According to vdW-DF2, Al₇P₄As₃ (R3, no. 146) has a direction-averaged hole mass mh (harmonic mean) of 0.292 m₀.
At the TASK level, Fr₅HF₄ (I4/m, no. 87) (remark: doubtful) shows a direction-averaged hole mass mh (harmonic mean) of 1.821 m₀.
At the PBEsol level, KRb3Cl8F4 (I4/mmm) (remark: doubtful) shows a direction-averaged hole mass mh (harmonic mean) of 2.221 m₀.
At the PBEsol level, CdAl₄As₄Se (Cm, no. 8) shows a direction-averaged hole mass mh (harmonic mean) of 0.254 m₀ and an optical transition energy (median) of 4.290 eV.
According to r2SCAN, MgTe (magnesium telluride) (Cmc2₁, no. 36) has a direction-averaged hole mass mh (harmonic mean) of 0.507 m₀, a shear modulus (VRH average) of 13.42 GPa, a Young's modulus (Voigt–Reuss–Hill average) of 36.00 GPa, a ν (Hill average) of 0.342, a vL (polycrystal) of 3.862 km/s and a transverse acoustic velocity vT in polycrystalline form of 1.894 km/s.
At the BEEF-vdW level, CdHgZn3Te5 (R3m) shows a direction-averaged hole mass mh (harmonic mean) of 0.124 m₀.
According to sX-LDA, BeHgS2 (Pmn21) has a direction-averaged hole mass mh (harmonic mean) of 0.885 m₀.
According to LDA, Sr₆Se₂Te₃S (Cm, no. 8) has a direction-averaged hole mass mh (harmonic mean) of 0.402 m₀.
At the PBEsol+D3(BJ) level, ordered AlP₀.₅As₀.₅ (I4̄2d, no. 122) shows a direction-averaged hole mass mh (harmonic mean) of 0.296 m₀.
According to OFR2, YBi₂ScO₆ (P1, no. 1) (remark: doubtful) has a direction-averaged hole mass mh (harmonic mean) of 3.004 m₀.
According to GAM, LaHS2 (P21/m) (remark: doubtful) has a direction-averaged hole mass mh (harmonic mean) of 0.959 m₀.
According to LDA, a sheet of Hf3Zr2S5Se5 (Cm) (1 layer) has a direction-averaged hole mass mh (harmonic mean) of 0.185 m₀.